Computed values

formula, space group, system, functional, result
C6N4, P21/c, -0.8% biaxial strain in the (010) plane, rev-vdW-DF2, E_strained − E_unstrained 0.290 meV/atom; mean in-plane stress σ∥ (positive = tensile) -0.152 GPa
Cs6TaNbTe8, P-43m, -, SCAN, me* 0.91 m0